First-principles data

α-Al2O3 in R-3c, Bi on Al's site, charge +2
functional: r²SCAN
distance of the bismuth atom from its nominal lattice position: 0.09 Å